Calculated properties

orthorhombic LaPdSi₂ [Cmcm, no. 63] | r2SCAN | electronic DOS in a window of about ±0.2 eV centered on the Fermi energy: 0.362 states/eV per atom
orthorhombic Hf₄TiCr [Amm2, no. 38] | LDA | electronic DOS in a window of about ±0.2 eV centered on the Fermi energy: 1.335 states/eV per atom
trigonal Ga₅Al₃Se₅S₃ [P3m1, no. 156] | SevenNet-l3i5+D3(BJ) (machine-learned potential) (remark: without LO-TO splitting) | highest Γ-point phonon frequency: 520 cm⁻¹
rhombohedral CsRbSn₂O₃ [R3̄m, no. 166] | MS2 | calculated band gap: 1.31 eV
orthorhombic PbCu₂GeO₄ [I222, no. 23] | SCAN0 | calculated E_g (direct): 3.361 eV
tetragonal Nb₅CoZn₄ [P4/mmm, no. 123] | PBEsol | bulk elastic modulus: 166 GPa
monoclinic C₂₂H₁₂S₂ [P2₁, no. 4], [010]–[100] shear strain: +4.5% | GW (G0W0@PBEsol) (remark: doubtful: the cells may differ in a second way, such as a distortion that only some of them made, so their differences needn't come from the stated change) | calculated E_g (direct): 2.757 eV
hexagonal nickel carbide [P6₃22, no. 182], +2.25% (101̄0) biaxial strain | PBEsol | calculated band gap: 0.00 eV
monoclinic PbTi₄O₉ [C2, no. 5] | HSE06 | V/N: 13.8 Å^3/atom
C6H8Br2N2Ni [P2/c] | LDA | effective mass of electrons: 1.94 mₑ
orthorhombic carbon ditelluride [Cmce, no. 64], pressure: 4 GPa | r²SCAN+D3(BJ) | V/N: 25.3 Å^3/atom
orthorhombic Mg₂NiO₃ [Immm, no. 71] | HSE06 | largest atomic spin magnetic moment: 1.682 Bohr magnetons